First-principles data

r2SCAN meta-GGA predicts that CuNiLaSi (P6̄m2) (using the SrNiCuSi cell parameters) has a D(E) averaged from about 0.2 eV below to about 0.2 eV above E_F of 0.724 states/eV per atom.